## PdFeSb₄ (P2₁/c, monoclinic)
r2SCAN+rVV10 results
volume per atom: 22.4 Å³/atom

## BeGaSiP3 (P1)
r2SCAN+rVV10 results
volume per atom: 17.7 Å³/atom